Calculated properties

r²SCAN+U and HSE06 predicts that SrMn2F6 (C2/m) has a highest polar longitudinal frequency of 482 cm-1.